{"formula": "W", "sg": "Pm-3n", "case": "Fe on W's site, the lowest of the inequivalent sites", "xc": "PBEsol on r²SCAN geometries", "μ(Fe) [μ_B]": 1.33}
{"formula": "tantalum carbide", "sg": "#225", "case": "Fe_{Ta}", "xc": "PBEsol on r²SCAN geometries", "μ(Fe) [μ_B]": 2.50}
{"formula": "titanium silicon carbide", "sg": "#194", "case": "Fe_{i}", "xc": "optB86b-vdW on r²SCAN geometries", "μ(Fe) [μ_B]": 0}